With r2SCAN+rVV10, we obtain for a Cl atom (bonded to Ge of the surface; accepting an H bond from O) of reacted HfCl4 (split into Cl3HHfO (with OH from the slab, on O) and Cl (on Ge)) on Ge(100)-(2×1):H,OH with one of each on every dimer and all OH along the same edge of the row (coverage 0.78 per nm²) (remark: other products may be lower) a r(Cl_ads–Ge_surf) of 2.21 angstrom, a H···A distance as acceptor A in O–H···A of 2.26 angstrom and a vertical distance above the highest heavy atom of the adsorbate-free surface of 0.4 angstrom.